Simulation summary

At the harmonic transition-state theory on r²SCAN+rVV10//rev-vdW-DF2 level, the dissociation of adsorbed N₂O into adsorbed N₂ and O on CH₂CHCHCH₂-precovered Ru(0001) (2.0 CH₂CHCHCH₂ per nm²) (1.02 nm² cell) (remark: the same calculation in rev-vdW-DF2 missed its lab check on clean surfaces' barriers) shows a log10(k1/s⁻¹), forward step, T = 200 °C of 11.2, a log10(k1/s⁻¹), forward step, T = 300 °C of 11.6, a log10(k1/s⁻¹), forward step, T = 400 °C of 11.8, a lg(k_rev/s⁻¹) at 300 °C, site-normalised, unit coverages of -13.3 and a log10 of the probability of reaction per impinging gas molecule at 300 °C, provided the layer does not block it of 0.0.

According to harmonic transition-state theory on r²SCAN+rVV10//rev-vdW-DF2, the dissociation of adsorbed HCOOH into adsorbed COOH and H on CO-precovered Rh(211) (9.4 CO per nm²) (1.07 nm² cell) (remark: the same calculation in rev-vdW-DF2 missed its lab check on clean surfaces' barriers; the barrier may be too high, as the path starts above the reactants' lowest state; the slab's lower magnetic state isn't used) has a log10(k1/s⁻¹), forward step, T = 200 °C of 3.3, a log10(k1/s⁻¹), forward step, T = 300 °C of 4.9 and a log10(k1/s⁻¹), forward step, T = 400 °C of 6.0.

At the harmonic transition-state theory on optB88-vdW//rev-vdW-DF2 level, the dissociation of adsorbed CH₃CH(CH₃)OH into adsorbed CH₃CH(CH₂)OH and H on N(CH₃)₂-precovered Mo(110) (4.5 N(CH₃)₂ per nm²) (1.12 nm² cell) (remark: the same calculation in rev-vdW-DF2 missed its lab check on clean surfaces' barriers; the layer rearranges into a higher form than its reference, and a lower one may exist; may be too fast, as any rise to the separated fragments isn't counted) shows a log10(k1/s⁻¹), forward step, T = 200 °C of 0.6, a log10(k1/s⁻¹), forward step, T = 300 °C of 2.3, a log10(k1/s⁻¹), forward step, T = 400 °C of 3.6 and a log10 of the probability of reaction per impinging gas molecule at 300 °C, provided the layer does not block it of -9.8.

At the harmonic transition-state theory on rev-vdW-DF2 level, the bond scission of adsorbed CH₂CHCH₂ that gives CH₂CHCH* and H* on iridium (100) (remark: this method missed its lab check on barriers) shows a log10(k1/s⁻¹), forward step, T = 200 °C of 10.9, a log10(k1/s⁻¹), forward step, T = 300 °C of 11.3, a log10(k1/s⁻¹), forward step, T = 400 °C of 11.6 and a lg(k_rev/s⁻¹) at 300 °C, site-normalised, unit coverages of 6.8.